With r2SCAN+rVV10, we obtain for Mn$_{3}$Si$_{2}$Te$_{6}$ (#163) a spontaneous magnetization of 0.19 T.
With r2SCAN+rVV10, we obtain for cesium sodium bismuth antimonide (Cs$_{4}$Na$_{2}$BiSb) (#187) a mean net atomic charge of Cs from Bader analysis of 0.62 e, a mean net atomic charge of Na from Bader analysis of 0.75 e, a mean net atomic charge of Bi from Bader analysis of -1.96 e and a mean net atomic charge of Sb from Bader analysis of -2.00 e.
Calculations on Rb2CeSe3 (C2/m) with r2SCAN+rVV10 yield a calculated min. direct gap of 1.16 eV.
With r²SCAN, we obtain for Li2CeBiS4 (P2/m) a local magnetic moment on Ce of 0.99 μB.
With r²SCAN, we obtain for intermetallic La$_{2}$CuAu (#11) a light transmittance τ$_{v}$ of a 10 nm layer of 42 %, a width of the photon-energy range with hyperbolic dispersion of 0.00 eV and a mean interband ε″ (800–2500 nm) of 42.
Calculations on CsTlPb2Br6 (R3) with r2SCAN+rVV10 yield an average volume per atom of 38.7 Å3/atom.
With r2SCAN+rVV10, we obtain for calcium tin selenide (Ca$_{2}$Sn$_{2}$Se$_{5}$) (#36) a CBM effective mass of 0.20 m0.
Calculations on otavite (CdCO3) (R-3c) with r²SCAN yield an electron DOS effective mass of 0.69 m0, a conduction-band effective DOS at 300 K of 1.4e+19 cm^-3, a CB1–CB2 separation of 1.38 eV, a hole effective mass of 1.8 m0, a density of states effective mass of holes of 5.1 m0 and a VB effective density of states at 300 K of 2.9e+20 cm^-3.